DFT results

- Ag2Al2TeS3 [C2]: r2SCAN Vzz at the Te nucleus 16.1 ×10²¹ V/m², Te quadrupolar asymmetry parameter ηQ 0.98